First-principles data

bare Mo(110) versus amorphous TiO2 with 4.1 OH per nm², initial uptake of MoO2Cl2 after the inhibitor pyridine (100 Pa; a full layer wherever it stays), precursor at 10 Pa | transition-state theory on r²SCAN+rVV10 (no better than guessing on published processes) (remark: this method missed its lab check on sticking probabilities; first steps on ideal surfaces, not a film's selectivity; one patch of a glass that a learned potential made; this approach missed its lab check on selectivity; uptake on Mo(110) is rough; uptake on TiO2 may be too high) | log10 of the relative uptake rate on Mo(110) versus TiO₂ at 250 °C: 0.0 | log10 of the relative uptake rate on Mo(110) versus TiO₂ at 400 °C: 0.0 | log10 of the relative uptake rate on Mo(110) versus TiO₂ at 550 °C: -0.2